crystal	symmetry	system	functional	specific surface energy [J/m²]
(001) tetragonal In2Rh2Nb3 surface	I4/mmm, no. 139	-	r²SCAN+rVV10	0.69
(001) tetragonal La2As surface	I4/mmm, no. 139	-	DFT (PBE)	0.63
(001) tetragonal RhRuLa2Ge2 surface	P-4m2, no. 115	-	r2SCAN meta-GGA	0.44
(110) CsCl-type AuLi surface	Pm-3m, no. 221	-	r2SCAN meta-GGA	0.72
(001) monoclinic AlTl3F6 surface	C2/m, no. 12	-	r²SCAN+rVV10	0.26
(001) tetragonal Pb2Rh2K surface	I4/mmm, no. 139	another cut of the same face	DFT (PBE)	0.40
(10-10) hexagonal Sn3AgY5 surface	P6_3/mcm, no. 193	-	r2SCAN meta-GGA	0.97
(10-11) hexagonal AuYSi surface	P6_3mc, no. 186	-	DFT (PBE)	1.30
(001) orthorhombic Pb5TlRh2Cs surface	Cmmm, no. 65	another cut of the same face	DFT (PBE)	0.27
(0001) hexagonal SnAuY surface	P6_3mc, no. 186	-	r²SCAN+rVV10	1.52
(103) tetragonal Cu2ThSi2 surface	I4/mmm, no. 139	-	r2SCAN meta-GGA	1.29
(010) orthorhombic RuScH surface	Pmma, no. 51	-	r2SCAN meta-GGA	2.36